V2OH2F2 in #15 by DFT (PBEsol) (remark: doubtful: two programs disagree under PBEsol) → orientationally averaged effective hole mass (harmonic average) 4.618 mₑ
LiTl2TiCl6 (lithium thallium titanium chloride) in #148, neutral vacant Tl site, 40-atom host supercell by MS-B86bl → DOS within ~0.4 eV of E_F 0.196 states/eV per atom, spin polarization around the Fermi energy 95.82 %, total magnetic moment per cell 3 μB, largest single-site spin moment (m_max) 0.799 μB
LaSc5Rh4 intermetallic in #123 by HSE06 hybrid DFT (remark: doubtful) → DOS within ~0.2 eV of E_F 0.437 states/eV per atom
In4Al3P3As4 in Cm, Si substituting for Al (site 2 of 3), 1 in 9 by DFT-LDA (remark: doubtful: it includes the strain energy of another functional's geometry) → substitution energy E_sub 1.72 eV
Sc3CuAg2Se6 in P-31m by MACE-MPA-0 (machine-learned potential) → ΔH_f -1.06 eV/atom
Li2SrAsH in #63, neutral vacant Sr site, 40-atom host supercell by DFT-LDA → calculated widest band gap in the vicinity of the Fermi level 1.284 eV, calculated E_LUMO − E_HOMO 0.000 eV
thortveitite-type In2Ge2O7 in C2/m, Ag substituting for Ge, 1 in 6 by DFT-LDA → total magnetic moment per cell 1 μB, largest single-site spin moment (m_max) 0.276 μB
Ta5Nb2Co6 intermetallic in #166, (10-11) facet, 8.4 Å thick layer by HSE06 hybrid DFT → DOS within ~0.2 eV of E_F 0.759 states/eV per atom